Computed values

BiScO3 (Pnma) by DFT (r2SCAN) → electronic permittivity 5.27, ionic permittivity 34.4, refractive index 2.30, birefringence 0.107, reflectance below the gap 0.154, electronic polarisability 9.65 Å³ per formula unit
NaI3O8 (P-4) by DFT (r2SCAN) → electronic permittivity 3.75, ionic permittivity 10.4, refractive index 1.94, birefringence 0.172, reflectance below the gap 0.102, electronic polarisability 21.9 Å³ per formula unit
monoclinic V₃OF₅ (C2/m, #12) by PBEsol+U → electronic permittivity 10.1, ionic permittivity 6.79, refractive index 3.19, birefringence 2.599, reflectance below the gap 0.273, electronic polarisability 19.1 Å³ per formula unit
monoclinic GeBr₂F₁₀ (P2₁/c, #14) by hybrid DFT (HSE06) → electronic permittivity 2.36, refractive index 1.54, birefringence 0.150, reflectance below the gap 0.045, electronic polarisability 13.7 Å³ per formula unit